r²SCAN predicts that an O atom (neighbours Ga at 1.85 Å (which has 4 O), In at 2.12 Å (5 O), In at 2.14 Å (5 O); 3.62 Å from the defect) at an O vacancy with one H 2.4 Å away (charge -1; as H on metal; the missing O was bonded to 3 In and 1 Ga; the metals nearest to the vacant site are Ga at 1.4 Å, In at 1.9 Å, In at 2.1 Å, In at 2.5 Å and Ga at 3.4 Å) in InGaZnO4 in the amorphous state (remark: such values missed their lab check; a learned potential made the glass; it may ionize in a larger cell; metals trap two of the electrons, and in HSE06 such forms are almost never as stable as charge +1) has a nuclear quadrupole coupling constant C_Q of ¹⁷O of 4.51 MHz and an EFG asymmetry parameter η of 0.36.

HSE06 on r2SCAN geometries predicts that an O atom (bonded to 3 Ga at 1.89 to 1.92 Å) (the higher in coupling of 2 such) in amorphous Ga-Zn oxide (Ga:Zn = 5:1) (defect-free, quenched sample 5) (remark: such values missed their lab check; a learned potential made the glass) has a nuclear quadrupole coupling constant C_Q of ¹⁷O of 6.41 MHz.

LAK on r2SCAN geometries gives an O atom (bonded to 3 In and 1 Ga; 3.45 Å from the defect) at interstitial H (charge -1; as a hydroxyl; nearest metals In at 2.5 Å, In at 2.5 Å, In at 2.5 Å, Ga at 2.9 Å and Ga at 3.1 Å) in indium gallium oxide (amorphous, 1 In per 2 Ga) (remark: such values missed their lab check; a learned potential made the glass; metals trap two of the electrons, and in HSE06 such forms are almost never as stable as charge +1; includes a lasting rearrangement of the glass; the sign means little, as η is near 1) a nuclear quadrupole coupling constant C_Q of ¹⁷O of -2.36 MHz.

r²SCAN gives an O atom (bonded to 2 Ga and 1 Zn; 3.38 Å from the defect) at interstitial H (charge -1; as a hydroxyl; nearest metals Ga at 2.4 Å, Zn at 2.7 Å, Ga at 2.8 Å, Ga at 3.0 Å and Ga at 3.0 Å) in gallium zinc oxide (amorphous, 2 Ga per 1 Zn) (remark: such values missed their lab check; a learned potential made the glass; metals trap two of the electrons) a nuclear quadrupole coupling constant C_Q of ¹⁷O of 6.00 MHz and an EFG asymmetry parameter η of 0.40.